Simulation summary

r2SCAN run on Hf3SiO8 (P-43m) finished: cohesive energy with spin-orbit coupling = 7.34 eV/atom
r2SCAN run on LiO₄RbS (P2₁/c) finished: highest phonon frequency = 1217 cm-1, highest longitudinal phonon frequency at gamma = 1217 cm-1, mean phonon frequency = 450 cm-1, Debye temperature of the mean phonon frequency = 864 K, widest phonon gap = 350 cm-1, zero point energy = 83.8 meV/atom
r2SCAN run on AgZnF4 (P21/c) finished: mean on site force constant (Ag) = 208 N/m, mean on site force constant (Zn) = 163 N/m, mean on site force constant (F) = 98 N/m
r²SCAN and r²SCAN+rVV10 run on MgSe₂Zn (Pnma) finished: static dielectric constant = 6.9
HSE06+SOC run on scheelite-type AsLaO₄, electrons finished: highest power factor over relaxation time (300 K) = 28 ×10¹⁰ W/(m K² s), highest power factor over relaxation time (600 K) = 59 ×10¹⁰ W/(m K² s), highest power factor over relaxation time (900 K) = 73 ×10¹⁰ W/(m K² s)
r²SCAN+rVV10 run on BaCa₂Se₄Sr (P2/m) finished: rms displacement at 298 K (Ca, a) = 0.103 Å, rms displacement at 298 K (Ca, b) = 0.101 Å, rms displacement at 298 K (Ca, c) = 0.098 Å, rms displacement at 298 K (Se, a) = 0.096 Å, rms displacement at 298 K (Se, b) = 0.095 Å, rms displacement at 298 K (Se, c) = 0.096 Å
r²SCAN+SOC run on Ba2Bi2O7 (Imma), electrons (remark: The undoped crystal's own electrons and holes change the coefficient by 10 μV/K or more up to 10¹⁸ per cm³ at 600 K and up to 10¹⁹ at 900 K, and the second set's often at heavier doping and lower temperature too. Those values hang on the gap, and on giving electrons and holes the same relaxation time. r2SCAN usually makes a gap too narrow. HSE06 gives these bands a gap of 1.47 eV) finished: Seebeck coefficient at 300 K (doping 1e+18 per cm³) = -355 μV/K, Seebeck coefficient at 300 K (doping 1e+19 per cm³) = -170 μV/K, Seebeck coefficient at 300 K (doping 1e+20 per cm³) = -50 μV/K
r2SCAN run on MgO₅Se₂ (Pbcn) finished: rms displacement along one axis at 0 K (Mg) = 0.053 Å, rms displacement along one axis at 0 K (Se) = 0.039 Å, rms displacement along one axis at 0 K (O) = 0.062 Å
HSE06 run on Zn4Te3Se (P-43m) finished: electronic permittivity = 7.05, refractive index = 2.65, birefringence = 0.000, reflectance below the gap = 0.205, electronic polarisability = 34.0 Å³ per formula unit
r2SCAN run on Ni (Fm-3m) finished: mean on site force constant (Ni) = 165 N/m
r2SCAN run on Ge₂P₂Sr (P4₂mc) finished: strongest infrared line = 353 cm-1, strongest infrared line's intensity = 299 km/mol, total infrared intensity = 1707 km/mol, highest polar longitudinal frequency = 380 cm-1
r2SCAN run on O₈Se₃Sr₂ (P-1) finished: highest polar longitudinal frequency = 921 cm-1